Calculated properties

DFT (LDA) predicts that Ga3Al2As4Bi (R3m) has a mean atomic volume of 23.9 Å³ per atom.

SCAN gives Sb4S3Te3 (C2/m) a calculated band gap of 0.00 eV.